First-principles data

| crystal | symmetry | functional | bulk elastic modulus [GPa] |
|---|---|---|---|
| ScRhCuSi2 | I-4m2, tetragonal | PET-OMat-S (machine-learned potential) | 137 |
| Y2ScInN4 | Pmmm, orthorhombic | PBEsol | 177 |
| VIr2Zn | P4/mmm, tetragonal | MACE-MPA-0 (machine-learned potential) | 224 |
| MoNbCN | P2_1/m, monoclinic | PET-OMat-S (machine-learned potential) | 255 |
| LaCo4Al3 | R-3m, rhombohedral | HSE06 | 122 |
| Sn4Ge7Pb | P3m1, trigonal | r2SCAN | 53 |
| Cd5STe2Se2 | P1, triclinic | PET-OMAD-S (machine-learned potential) | 48 |
| Cr3Si-type Ta3Pt | - | EAM (force field) | 177 |
| EuSb2O4I | P4/mmm | PBEsol | 72 |
| Ti3Os | Immm | PBEsol | 170 |
| Na2Li2Zn2Se3S | Cm, monoclinic | HSE06 | 36 |
| AlPt2Si2 | C2/m, monoclinic | PBEsol | 163 |
| TaAlPt4 | F-43m, cubic | EAM (force field) | 180 |
| Nb2MoPd | P4/mmm, tetragonal | HISS | 219 |
| BaSrIr2Ge6 | Amm2, orthorhombic | HSE06 | 93 |
| Sc2RuNi | P4/mmm, tetragonal | PBEsol | 136 |